Calculated properties

Calculations on a (100) slab of CuIn in I4/m (9.4 Å thick film) with DFT (PBEsol) yield a near-Fermi-level density of states (DOS, window half-width ≈ 0.2 eV) of 0.427 states/eV per atom.
With rev-vdW-DF2, we obtain for TaWN in P4/nmm a near-Fermi-level density of states (DOS, window half-width ≈ 0.2 eV) of 0.259 states/eV per atom.